Calculated properties

B19 MoPt, (1 0 0) surface plane, 6.8 Å thick film / PBEsol / density of states within about 0.2 eV of the Fermi level 1.200 states/eV per atom
15R-ZnS (R3m), (11-20) surface, 7.6 Å film / PBEsol / calculated smallest direct gap 2.612 eV; vs experiment: bulk ZnS (sphalerite, F-43m): band gap 3.6 eV (at Γ)
trigonal CGeSi2 (P3m1, trigonal) / PBEsol / volume 15 Å³/atom
tetragonal CSi5 (I-4m2, tetragonal), (1 0 0) surface plane, slab thickness 7.1 Å, H-passivated / r²SCAN+rVV10 / ionization energy 4.2 eV
S6SeTeW2Zr2, 2D form / PBEsol / density of states within about 0.4 eV of the Fermi level 0.525 states/eV per atom / energy of mixing from WZrS3Se and WZrS3Te as such sheets -1.607 meV/atom
orthorhombic Ge2N2O (Cmc2_1, orthorhombic), (1 1 0) surface plane, 19.7 Å thick film / vdW-DF-cx / ionization energy 6.6 eV
rhombohedral CdZnSn2O6 (cadmium zinc tin oxide) (R3, rhombohedral) / PBE / calculated band gap 0.9 eV
triclinic As3Br4PPd4 (P1, triclinic) / PBEsol (remark: doubtful: it includes the strain energy of another functional's geometry) / formation energy -0.2 eV/atom
CaH2O2 (P-3m1), sheet, 3 layers / PBE+D3(BJ) / calculated band gap 3.7 eV
CsRbSnCl6 (F-43m), neutral Cs-on-Rb antisite, 36-atom cell, from the pure elements / PBEsol / formation energy -0.2 eV
tetragonal intermetallic Pt2AgZn (P4/mmm, tetragonal) / r²SCAN+SOC / density of states within about 0.4 eV of the Fermi level 0.361 states/eV per atom
Bi2SbAsSe3Te3, sheet / PBEsol (remark: doubtful: the cell and its end members may not have kept one structure) / energy of mixing from Bi2Sb2Se3Te3 and Bi2As2Se3Te3 as such sheets 0.857 meV/atom
Si2GeN4 (P21/m), neutral Ge vacancy, 28-atom cell / r2SCAN (remark: doubtful) / largest spin moment on one atom 0.641 μB
GeSe4Sn, 2D form / PBE+D3(BJ) / ionization energy 5.9 eV
rhombohedral N2SiZn (R-3m, rhombohedral), (11-20) surface plane, 8.5 Å thick film / HSE06@PBE / ionization energy 6.2 eV
monoclinic In3GaN4 (indium gallium nitride) (Cm, monoclinic), (0 1 0) surface plane, 8.6 Å thick film / PBEsol / ionization energy 5.5 eV